Crystal, System, Theory, Remark, Result
aluminium nitride, "Ti_Al–O_N pair, charge 0, spin 1, about Cs symmetry, nucleus: Ti with 3 N at 2.06 to 2.14 Å and 1 O at 2.16 Å, part of the defect and with the most spin", PBEsol on HSE06 geometries, "transition-metal guests' couplings missed their lab check; much of the isotropic part may be the PAW potential's error; the orbital term is left out, and may be large", ⁴⁷Ti isotropic hyperfine coupling constant 24.1 MHz
rutile (titanium(IV) oxide), "Ir_Ti defect, charge +3, spin 1, about D2h symmetry, nucleus: Ti with 6 O at 1.91 to 2.09 Å, 3.65 Å from the atom with the most spin, mean of 4 alike", hybrid DFT (HSE06), hardly checked against measurements for such a metal; the ground state is unsure, ⁴⁷Ti isotropic hyperfine coupling constant -0.69 MHz; ⁴⁷Ti anisotropic hyperfine coupling b (A∥ = a + 2b) -0.17 MHz